Pd₂In₃ in P3̄m1, No. 164 by r2SCAN+rVV10, from the Fermi surface -> mean plasma energy ħω_p 5.82 eV
D022 HfGa3 in I4/mmm by r2SCAN, from the Fermi surface -> mean plasma energy ħω_p 5.52 eV
ZrNiIr in Imma by r2SCAN, from the Fermi surface -> mean plasma energy ħω_p 3.83 eV
Os₂AuBe₃ in P4/mmm, No. 123 by r2SCAN, from the Fermi surface -> mean plasma energy ħω_p 6.70 eV
Y₅AlTe₄ in I4/m, No. 87 by r2SCAN, from the Fermi surface -> mean plasma energy ħω_p 3.43 eV
Lu2Co3Al in R-3m by r2SCAN, from the Fermi surface -> mean plasma energy ħω_p 3.89 eV
BaAl4 in I4/mmm by r2SCAN, from the Fermi surface -> mean plasma energy ħω_p 3.84 eV
SbTe2 in P-3m1 by r2SCAN, from the Fermi surface -> mean plasma energy ħω_p 7.36 eV
BaPdSn in P2₁/c, No. 14 by r2SCAN, from the Fermi surface -> mean plasma energy ħω_p 1.99 eV
In3Sn in C2/m by r2SCAN, from the Fermi surface -> mean plasma energy ħω_p 9.20 eV
Ti₂CoAl₈ in P4/mmm, No. 123 by r2SCAN, from the Fermi surface -> mean plasma energy ħω_p 4.10 eV
Li2SrAg2 in I4/mmm by r2SCAN, from the Fermi surface -> mean plasma energy ħω_p 5.10 eV